Crystal & Symmetry & Case & Functional & Remark & E(−/0) - E$_{VBM}$ [eV] & d(E$_{T}$ − E$_{V}$)/dp, 0/-1 level [meV/GPa] & Pressure coefficient of E$_{C}$ − ε(0/-1) [meV/GPa] \\
\hline
C (carbon) & Fd$\bar{3}$m, No. 227 & Cl on a lattice site, lowest-energy configuration for each charge state & DFT (r2SCAN) & the spin is unsure & 3.42 & 3 & 2 \\